DFT results

| crystal | case | method | remark | result |
|---|---|---|---|---|
| Mo(C6H6)2-adsorbed hydroxylated m-ZrO2 (-111) surface, 4.5 bridging OH groups/nm² | associative (non-dissociative) adsorption at 0.75 nm⁻² | ωB97M-V//r2SCAN+rVV10 | not checked against measurements | binding energy to the surface (negative if bound) -1.03 eV |
| H-transfer step from adsorbed CH3C(CH3)CH3 to the Ru(10-15) surface, CH3C(CH3)CH3* → CH3C(CH2)CH3* + H* | - | RPBE//rev-vdW-DF2 | not checked against measurements | ΔE of reaction with adsorbates at infinite separation -0.71 eV |